Calculated properties

Task: estimate the LAK result for YIn2AlN4 (space group Pm).
Answer: calculated energy band gap 1.48 eV